DFT results

Within r²SCAN, MnSc2Ge2 (space group C2/m) (remark: metallic, and in good metals electrons carry most of the heat) is found to have a B/G of 1.44, a longitudinal acoustic velocity of 5.85 km/s, a transverse elastic wave velocity v_t of 3.51 km/s, a mean acoustic wave velocity of 3.88 km/s, a Θ_D of 440 K and a κ_ph,min of 1.0 W/m-K. Within r²SCAN, GaSrGeH (space group P3m1) is found to have a B/G of 1.22, a longitudinal acoustic velocity of 4.73 km/s, a transverse elastic wave velocity v_t of 2.96 km/s, a mean acoustic wave velocity of 3.26 km/s, a Θ_D of 362 K and a κ_ph,min of 0.83 W/m-K. MnCa2Te3 (space group Cmcm) was studied in r²SCAN+rVV10, where its B/G equals 2.62, its longitudinal acoustic velocity equals 3.17 km/s, its transverse elastic wave velocity v_t equals 1.60 km/s, its mean acoustic wave velocity equals 1.79 km/s, its Θ_D equals 171 K and its κ_ph,min equals 0.36 W/m-K. La6Ge3S14 (space group P3) was studied in r²SCAN, where its B/G equals 2.06, its longitudinal acoustic velocity equals 4.83 km/s, its transverse elastic wave velocity v_t equals 2.62 km/s, its mean acoustic wave velocity equals 2.93 km/s, its Θ_D equals 302 K and its κ_ph,min equals 0.67 W/m-K. Au2Pt7Y3 (space group R-3m) was studied in r²SCAN (remark: metallic, and in good metals electrons carry most of the heat), where its B/G equals 3.29, its longitudinal acoustic velocity equals 4.06 km/s, its transverse elastic wave velocity v_t equals 1.89 km/s, its mean acoustic wave velocity equals 2.12 km/s, its Θ_D equals 238 K and its κ_ph,min equals 0.62 W/m-K. Within r²SCAN, KLiPO3F·H2O (space group P2_1/c) is found to have a B/G of 2.33, a longitudinal acoustic velocity of 4.82 km/s, a transverse elastic wave velocity v_t of 2.52 km/s, a mean acoustic wave velocity of 2.82 km/s, a Θ_D of 369 K and a κ_ph,min of 1.1 W/m-K. Within r²SCAN, LaMnNiSi2 (space group I-4m2) (remark: metallic, and in good metals electrons carry most of the heat) is found to have a B/G of 1.63, a longitudinal acoustic velocity of 5.82 km/s, a transverse elastic wave velocity v_t of 3.38 km/s, a mean acoustic wave velocity of 3.75 km/s, a Θ_D of 431 K and a κ_ph,min of 1.0 W/m-K. Within r²SCAN, RhCoAs6 (space group C2/m) is found to have a B/G of 1.41, a longitudinal acoustic velocity of 5.91 km/s, a transverse elastic wave velocity v_t of 3.57 km/s, a mean acoustic wave velocity of 3.95 km/s, a Θ_D of 447 K and a κ_ph,min of 1.0 W/m-K. BaMg6Ga4 (space group P-6m2) was studied in r²SCAN (remark: metallic, and in good metals electrons carry most of the heat), where its B/G equals 1.38, its longitudinal acoustic velocity equals 4.87 km/s, its transverse elastic wave velocity v_t equals 2.96 km/s, its mean acoustic wave velocity equals 3.27 km/s, its Θ_D equals 346 K and its κ_ph,min equals 0.76 W/m-K. Within r²SCAN, CrLaOS2 (space group Pnma) is found to have a B/G of 1.86, a longitudinal acoustic velocity of 5.74 km/s, a transverse elastic wave velocity v_t of 3.21 km/s, a mean acoustic wave velocity of 3.58 km/s, a Θ_D of 409 K and a κ_ph,min of 1.0 W/m-K. Within r²SCAN, MnPt2Cu6 (space group C2/m) (remark: metallic, and in good metals electrons carry most of the heat) is found to have a B/G of 2.91, a longitudinal acoustic velocity of 4.61 km/s, a transverse elastic wave velocity v_t of 2.24 km/s, a mean acoustic wave velocity of 2.52 km/s, a Θ_D of 321 K and a κ_ph,min of 0.93 W/m-K. Within r²SCAN+rVV10, YSr5S6 (space group C2/m) (remark: metallic, and in good metals electrons carry most of the heat) is found to have a B/G of 1.51, a longitudinal acoustic velocity of 5.45 km/s, a transverse elastic wave velocity v_t of 3.23 km/s, a mean acoustic wave velocity of 3.58 km/s, a Θ_D of 361 K and a κ_ph,min of 0.76 W/m-K. Within r²SCAN, Ca2PdH6 (space group I4/mmm) (remark: metallic, and in good metals electrons carry most of the heat) is found to have a B/G of 1.47, a longitudinal acoustic velocity of 5.98 km/s, a transverse elastic wave velocity v_t of 3.57 km/s, a mean acoustic wave velocity of 3.95 km/s, a Θ_D of 547 K and a κ_ph,min of 1.6 W/m-K. Within r²SCAN, CaAuZnGa2 (space group Imm2) (remark: metallic, and in good metals electrons carry most of the heat) is found to have a B/G of 2.74, a longitudinal acoustic velocity of 3.86 km/s, a transverse elastic wave velocity v_t of 1.91 km/s, a mean acoustic wave velocity of 2.14 km/s, a Θ_D of 237 K and a κ_ph,min of 0.59 W/m-K. Within r²SCAN, GaYBa2O5 (space group P2_1/c) is found to have a B/G of 1.79, a longitudinal acoustic velocity of 4.97 km/s, a transverse elastic wave velocity v_t of 2.81 km/s, a mean acoustic wave velocity of 3.13 km/s, a Θ_D of 366 K and a κ_ph,min of 0.91 W/m-K. Al3RuBa (space group Pm-3m) was studied in r²SCAN (remark: metallic, and in good metals electrons carry most of the heat), where its B/G equals 1.47, its longitudinal acoustic velocity equals 5.65 km/s, its transverse elastic wave velocity v_t equals 3.37 km/s, its mean acoustic wave velocity equals 3.73 km/s, its Θ_D equals 394 K and its κ_ph,min equals 0.87 W/m-K. ordered W0.75Mo0.25Se2 (space group P-6m2) was studied in r²SCAN+rVV10, where its B/G equals 1.39, its longitudinal acoustic velocity equals 3.44 km/s, its transverse elastic wave velocity v_t equals 2.08 km/s, its mean acoustic wave velocity equals 2.30 km/s, its Θ_D equals 250 K and its κ_ph,min equals 0.56 W/m-K. Within r²SCAN, Ni3Tm2Si5 (space group Ibam) (remark: metallic, and in good metals electrons carry most of the heat) is found to have a B/G of 1.82, a longitudinal acoustic velocity of 5.87 km/s, a transverse elastic wave velocity v_t of 3.30 km/s, a mean acoustic wave velocity of 3.68 km/s, a Θ_D of 449 K and a κ_ph,min of 1.2 W/m-K. Within r²SCAN+U, VNiMg30O32 (space group P4/mmm) is found to have a B/G of 1.27, a longitudinal acoustic velocity of 9.60 km/s, a transverse elastic wave velocity v_t of 5.95 km/s, a mean acoustic wave velocity of 6.56 km/s, a Θ_D of 929 K and a κ_ph,min of 2.7 W/m-K. MnNi2PdN (space group P4/mmm) was studied in r²SCAN (remark: metallic, and in good metals electrons carry most of the heat), where its B/G equals 2.41, its longitudinal acoustic velocity equals 5.95 km/s, its transverse elastic wave velocity v_t equals 3.08 km/s, its mean acoustic wave velocity equals 3.44 km/s, its Θ_D equals 457 K and its κ_ph,min equals 1.3 W/m-K. Within r²SCAN, Y3Au4 (space group R-3) (remark: metallic, and in good metals electrons carry most of the heat) is found to have a B/G of 3.04, a longitudinal acoustic velocity of 3.51 km/s, a transverse elastic wave velocity v_t of 1.68 km/s, a mean acoustic wave velocity of 1.89 km/s, a Θ_D of 200 K and a κ_ph,min of 0.48 W/m-K. Mo2SbSe2 (space group P21/m) was studied in r²SCAN (remark: metallic, and in good metals electrons carry most of the heat), where its B/G equals 1.59, its longitudinal acoustic velocity equals 4.51 km/s, its transverse elastic wave velocity v_t equals 2.64 km/s, its mean acoustic wave velocity equals 2.93 km/s, its Θ_D equals 319 K and its κ_ph,min equals 0.73 W/m-K. C5H6N2O4 (space group P-1) was studied in r²SCAN+rVV10, where its B/G equals 2.35, its longitudinal acoustic velocity equals 4.05 km/s, its transverse elastic wave velocity v_t equals 2.11 km/s, its mean acoustic wave velocity equals 2.36 km/s, its Θ_D equals 337 K and its κ_ph,min equals 1.1 W/m-K. Within r²SCAN, cuprorivaite (calcium copper silicate) is found to have a B/G of 2.62, a longitudinal acoustic velocity of 7.34 km/s, a transverse elastic wave velocity v_t of 3.69 km/s, a mean acoustic wave velocity of 4.14 km/s, a Θ_D of 529 K and a κ_ph,min of 1.5 W/m-K.